HSE12s gives an isolated sheet of AsSe₂ (C2/m) (layer count 3) an ionization potential of 5.4 eV.

MACE-MPA-0 (machine-learned potential) predicts that the Mn-Ga compound MnGa₃ (P4₂/mnm) has a G_Hill of 44.08 GPa, a Hill Young's modulus EH of 112.8 GPa, a C11 of 125.3 GPa, a C12 of 52.61 GPa, a C13 of 70.60 GPa and a C33 of 131.1 GPa.

PET-OMat-S (machine-learned potential) gives the (010) surface of Ag5Cu4 (Fmm2) (11.8 Å film) a specific surface energy of 0.9 J/m².

SG4 predicts that ordered ZnP₀.₅Sb₀.₂₅As₁.₂₅ (Cm) (remark: doubtful: it includes the strain energy of another functional's geometry) has a formation energy referenced to the Cmc21 phases of Zn₂PSb₃ and Zn₂PAs₃ of -2.628 meV per atom.